First-principles data

| Formula | System | Functional | Remark | Adsorption energy of the intact molecule, negative when bound [eV] |
|---|---|---|---|---|
| a-SiO2 (4.1 OH/nm²) | (1,3-cyclohexadiene)(p-cymene)ruthenium adsorbed on a full inhibitor layer of acetic acid (bound by AcOH + OH* → C2H3O2* + H2O; 3.4 per nm²), 1.45 nm² cell | rev-vdW-DF2//r2SCAN+rVV10 | not checked against measurements; one patch of a glass that a learned potential made; the slab has a lower form | -0.76 |
| amorphous Si3N4 with 4.3 NH2 and 4.3 NH per 100 Å² of surface | tetrakis(tert-butoxo)hafnium adsorbed on a full inhibitor layer of butanal (bound by butanal → C4H8O*; 0.9 per nm²), 1.16 nm² cell | r2SCAN+rVV10 | not checked against measurements; crowded by its periodic images; one patch of a glass that a learned potential made; the slab has a lower form | -1.42 |
| bare Ru(0001) | (diisopropylamino)silane adsorbed, 1.01 nm² cell | r2SCAN+rVV10 | a lower, reacted state exists | -1.07 |